Calculated properties

Ir(CO)3 on the (100) surface of iridium | rev-vdW-DF2 (remark: this method missed its lab check) | formation energy relative to Ir(s), CH4(g), H2O(g) and H2(g): 2.87 eV